Fe4Al3Si in P4/mmm, no. 123 | r2SCAN meta-GGA | formation energy: -0.23 eV/atom